Computed values

Within r²SCAN, trigonal Zn2Au2ZrMg (P-3m1, trigonal) is found to have a states at Fermi level with spin-orbit coupling of 0.48 per eV per atom.
Ga7Sn (I4/mmm) was studied in r²SCAN, where its states at Fermi level with spin-orbit coupling equals 0.38 per eV per atom.